## diamond cubic Si in Fd-3m, No. 227, substitutional Sn dopant (Sn_Si), charge 0
r²SCAN results
remark: such values missed their lab check; one k-point can split like atoms by about 0.3 eV; the frozen core may make Si's shifts 10 to 20% too large
initial-state Si 2p core-level shift (CLS) in binding energy vs. pristine bulk, mean over 4 atoms 2.5 Å from the defect centre: -0.10 eV
initial-state Si 2p core-level shift (CLS) in binding energy vs. pristine bulk, mean over 11 atoms 3.9 Å from the defect centre: -0.01 eV
initial-state Si 2p core-level shift (CLS) in binding energy vs. pristine bulk, mean over 4 atoms 4.5 Å from the defect centre: 0.03 eV

## heavily cadmium-doped GaN (P63mc, 6.25% of the gallium replaced, 2.7×10²¹ dopant atoms/cm³), periodic array of neutral dopants, at the undoped r2SCAN lattice, no spin-orbit coupling
r²SCAN results
remark: not checked against measurements; its carriers are neither clearly free nor bound
magnetic moment per impurity atom: 1 Bohr magnetons
on-site magnetic moment of cadmium: 0.08 Bohr magnetons
magnetic moment on the atoms neighboring Cd: 0.66 Bohr magnetons

## a-SiO2 with an OH site density of 4.1 sites/nm², bis(tert-butylimido)bis(dimethylamido)molybdenum adsorbed on a full inhibitor layer of acetic acid (bound by AcOH + OH* → C2H3O2* + H2O; 3.4 per nm²), 1.45 nm² cell, gas at 10 Pa
transition-state theory on HSE06-D3(BJ)//r²SCAN+rVV10 results
remark: not checked against measurements; one patch of a glass that a learned potential made; the slab has a lower form; with estimated vibrations
log10(equilibrium coverage) of the molecularly adsorbed species at 250 °C, as a fraction of sites and with reactions neglected: -7.8

## HfCl4/RuO2(110), clean surface, coverage 0.85 per nm², intact
vdW-DF2 results
remark: the same calculation in r2SCAN+rVV10 missed its lab check; partly dissociated, with a bond stretched by over 18%
adsorption energy, defined as E(adsorbate/surface) − E(surface) − E(free adsorbate): -2.31 eV

## aqueous conversion of [Cu(N2H4)(H2O)2]⁺ (T-shaped, singlet, ligand bound by 1 amine N) to [Cu(N2H4)(H2O)]⁺ (linear, singlet, ligand bound by 1 amine N), balanced by liquid water; ligand, in any protonation state: hydrazine
LC-ωPBE-D3(BJ)/SMD//B3LYP-D4 with no outer waters results
remark: not checked against measurements
standard Gibbs free energy change at 25 °C: -8.5 kJ/mol

## nitrogen substituting for oxygen in amorphous indium gallium zinc oxide (In:Ga:Zn = 3:1:1), at an O site originally bonded to Zn at 1.96 Å, Zn at 2.06 Å, In at 2.08 Å, Zn at 2.14 Å, Fermi level at the conduction band minimum, against ½N2 and ½O2
r²SCAN results
remark: a learned potential made the glass; not checked against measurements, and a related check on crystals missed; one site in one model; in a larger cell the conduction band may take its electrons
defect formation energy E^f[X^q] for q = -1: 4.41 eV

## bare (0001) face of ruthenium, reaction RuO4 → RuO4* (between the inhibitors) at a full inhibitor layer of ethanethiol (bound by EtSH → C2H5S* + ½ H2; 6.3 per nm²), 1.57 nm² cell
optB88-vdW//r²SCAN+rVV10 results
remark: not checked against measurements; the inhibitors move aside, over an unknown barrier; the top may be a constrained point on the way into the layer
TS energy relative to separated reactants: -0.35 eV

## the reaction MoO((CH3)3CN)* → Mo((CH3)3CN)* + O* on Mo(321)
rev-vdW-DF2 results
remark: this method puts whole depositions too far uphill
surface reaction energy ΔE, each adsorbate in its own cell: 0.13 eV

## added chlorine atom in amorphous TaN, in one cell, at the most stable site, with nearby atoms Ta 2.37, Ta 2.46, Ta 2.55, N 2.64, N 2.68 Å away, without zero-point energy
RPBE on rescaled r²SCAN geometries results
remark: not checked against measurements; the glass itself settled at a site, which makes this unsure; a most stable site has a host atom moved to another place, and a lower one may have been missed; a learned potential made the glass
solution energy per atom at the most stable site relative to Cl2 gas: 0.10 eV

## gaseous GaC3Cl2H9OSi, the monomer of Ga2(OSiMe3)2Cl4, from the crystal with space group P21/c, 2 formula units per primitive cell, hypothetical packing copied from the Al analogue
rev-vdW-DF2 results
dipole moment: 1.90 D
lowest harmonic vibrational frequency: 21 1/cm

## gas-phase reaction PH2(vinyl) → PH3 + C2H2
CCSD(T)//PBE0-D3(BJ) results
remark: not checked against measurements
ΔH(298 K) of reaction: 144.1 kJ/mol

## displacement of H2O from neutral [TiF4(H2O)2] by F⁻ in water to give the [TiF5(H2O)]⁻ anion
ωB97M-V/SMD//B3LYP-D4 with no outer waters results
remark: this method missed its lab check; the method's mean absolute error on like measurements is 8.1 log units
log10 K_assoc at T = 25 °C: 19.1
standard Gibbs free energy of reaction at 25 °C: -108.8 kJ/mol

## dissociative attachment process e + VH2 → H⁻ + VH in the gas phase
PBE0-D3(BJ)//ωB97X-D3(BJ) results
remark: not checked against measurements
thermochemical threshold at 0 K: 1.74 eV

## the gas-phase dissociative electron attachment e⁻ + Hf(MeCp)Me → HfMe⁻ + MeCp
B2GP-PLYP-D3(BJ)//ωB97X-D3(BJ) results
remark: not checked against measurements
thermochemical threshold at 0 K: 4.39 eV

## gas-phase dissociation SbH2(iPr) → SbH2 + iPr
CCSD(T)//ωB97X-D3(BJ) results
remark: not checked against measurements
0 K bond dissociation energy: 2.13 eV

## hydroxylated monoclinic ZrO2(-111), with 4.5 bridging OH per nm², reaction [C5H13O2Si]* + HfCl4 → Cl* + [C5H13O2Si]HfCl3* at a full inhibitor layer of trimethoxy(propyl)silane (bound by Si(nPr)(OMe)3 + H* → SiC5H13O2* + CH4O; 2.3 per nm²), 1.33 nm² cell
r²SCAN+rVV10 results
remark: not checked against measurements; from a constrained structure, not a true saddle; the constraint may raise the top
TS energy relative to separated reactants: 0.69 eV
activation barrier relative to the adsorbed state: 1.11 eV

## gas-phase reaction B(OiPr)3 + H2O → B(OH)(OiPr)2 + iPrOH
CCSD(T)//PBE0-D3(BJ) results
remark: not checked against measurements; the barrier from the reactants' complex may be much higher
HTS − ΣH(separated reactants) at 298 K, one step: 94.6 kJ/mol

## adsorbate-free CoSi2(111) cut to expose an intact Si-Co-Si sandwich layer, surface Si atom (bonded to 3 Co and 3 Si, and to S of the adsorbate; level with the adsorbate-free surface's top heavy atom) beside reacted SF4 (split into FS (on Co and Si) and 3 × F (on Si)), coverage 0.91 per nm²
r²SCAN ΔSCF on r²SCAN+rVV10 geometries results
remark: its lab check passed, but had no case like this; other products may be lower
Si 2p3/2 XPS peak position on a Fermi-referenced binding-energy scale calibrated with one measured line: 99.38 eV
EB(Si 2p3/2) − EB(substrate Si 2p3/2): 0.00 eV
initial-state contribution to the Si 2p3/2 core-level shift relative to the substrate peak: 0.05 eV
screening component of the substrate-referenced silicon 2p3/2 binding-energy shift: -0.05 eV

## the reaction cyclo[C(CH2CH3)CH2CH2CH2CH2]* → cyclo[C(CH2CH3)CH2CH2CH2CH]* + H* on Al/Ir-terminated IrAl(110)
RPBE//rev-vdW-DF2 results
remark: not checked against measurements
surface reaction energy ΔE, each adsorbate in its own cell: -0.69 eV

## F on O's site in amorphous In-Ga-Zn oxide (In:Ga:Zn = 4:1:1), at an O site originally bonded to Ga at 1.98 Å, Zn at 2.05 Å, In at 2.11 Å, In at 2.21 Å
r²SCAN results
remark: a learned potential made the glass; not checked against measurements; one site in one model; may include the glass's own relaxation; in a larger cell the conduction band may take its electrons
(−1/+1) transition level below the conduction band: -0.93 eV

## CH3NC* on the Si-terminated RhSi(011) surface (MnP structure type, axes b < a < c)
r²SCAN+rVV10//rev-vdW-DF2 results
remark: the same calculation in rev-vdW-DF2 missed its lab check
formation energy taking CH4(g), NH3(g) and H2(g) as reference states: 3.24 eV

## hydroxylated m-HfO2(-111) slab with 2.3 singly coordinated and 2.3 bridge-bonded OH groups per nm² of surface, O atom (bonded to C and Si, and to Hf of the surface) of intact adsorbed SiMe3(OMe), coverage 0.76 per nm²
r²SCAN ΔSCF on r²SCAN+rVV10 geometries results
remark: not checked against measurements; at best metastable, as a reacted form is lower
core-level O 1s binding-energy shift (relative to O bonded to C and Si in gaseous SiMe3(OMe)): 0.55 eV
initial-state part of the O 1s shift (relative to O bonded to C and Si in gaseous SiMe3(OMe)): 2.04 eV
final-state (screening) part of the O 1s shift (relative to O bonded to C and Si in gaseous SiMe3(OMe)): -1.49 eV

## a-InGaZnO4 (cooling rate 270 K/ps), O atom (bonded to 2 In and 2 Ga; 3.18 Å from the defect) at an O vacancy (charge 0; the missing O was bonded to 2 In and 1 Ga; nearest metals Ga at 1.1 Å, In at 2.0 Å, In at 3.0 Å, Zn at 3.2 Å and In at 3.6 Å)
LAK on r²SCAN geometries results
remark: such values missed their lab check; a learned potential made the glass; includes a lasting rearrangement of the glass
electric quadrupole coupling constant C_Q of the O-17 nucleus: 3.06 MHz

## gaseous BrF4⁻, singlet, anion of: bromine tetrafluoride
ωB97X-D3(BJ) results
centre-to-ligand Br–F distance: 1.894 Å
smallest ∠(F–Br–F): 90 degrees
widest F–Br–F angle: 180 degrees

## Ti3Al in P63/mmc
RPBE//rev-vdW-DF2 results
formation enthalpy at 298 K including harmonic vibrational contributions: -0.274 eV atom⁻¹

## Si-decorated Σ5 (310)[001] symmetric tilt GB in face-centred cubic Cu, substituting for Cu, 2.47 solute atoms per nm²
PBEsol + Landauer transport results
remark: the same calculation in r2SCAN missed its lab check on pure metals' clean boundaries; may not be converged
ΔγGB (specific resistance change from the clean GB): 0.102 fΩ m²
specific resistance: 0.253 fΩ m²
average probability of electron reflection: 22.5 %
conductance per area from the Landauer formula: 0.8890 ×10¹⁵ S/m²

## Si dangling bond (backed by three C) with P in place of the Si near the interface of SiO2 on the polar faces of 4H-SiC (model 3), 0.7 Å into the 4H-SiC from interface 1, the Si face, (0001), of 4H-SiC against SiO2
HSE06 results
remark: one site in one model; shallow levels aren't counted
equilibrium defect charge at EF − EV = 0, referenced to the 4H-SiC valence band: 1 e
stable defect charge in the n-type limit (EF = E_CBM) of 4H-SiC: 0.00 e

## reaction Al(Me-amd)(CH3)* → Al(Me-amd)* + CH3* on Co(0001), Me-amd: N,N'-dimethylacetamidinate
RPBE//rev-vdW-DF2 results
remark: this method puts whole depositions too far uphill
surface reaction energy ΔE, each adsorbate in its own cell: -0.52 eV

## GeH4 adsorbed on bare β-Ga2O3(010), coverage 0.73 per nm², reacted: split into GeH3 (on O) and H (on Ga), 1 Ge-H bond opened
HSE06-D3//r²SCAN+rVV10 results
remark: not checked against measurements; the surface is metastable, as it has a lower form; other products may be lower
energy of reactive adsorption from the gas phase, negative for exothermic adsorption: -1.79 eV

## elementary step Ta(CH3)Cl4* + * → TaCl4* + CH3* on Al-terminated Al3Ta(110)
RPBE//rev-vdW-DF2 results
Ea from the adsorbed reactant: 0.63 eV

## gaseous WO2(C2H5)Cl
ωB97X-D3(BJ) results
dipole moment: 3.32 D

## Ir(cyclo[CCH2CH2CHCHCH2CH2CH])(MeCp) adsorbed on Ir(111) precovered with 5.0 O per nm², 1.61 nm² cell
rev-vdW-DF2 results
total net Bader charge summed over the adsorbate atoms: 0.21 e
ΔΦ_ads: -1.48 eV
highest harmonic vibrational frequency of the adsorbate: 3051 1/cm